Calculated properties

TiInN2 (P4/nmm), 2 + 2 superlattice by DFT (PBE) => formation energy -0.6 eV/atom
orthorhombic TlI by DFT (PBE) => formation energy -0.8 eV/atom [measured: formation enthalpy = -123.8 kJ/mol, or -0.6416 eV/atom (298 K)]
WMoC (R3m) by DFT (r2SCAN) => formation energy -0.1 eV/atom
YKS2 (R-3m, #166) by DFT (PBEsol) => formation energy -2.0 eV/atom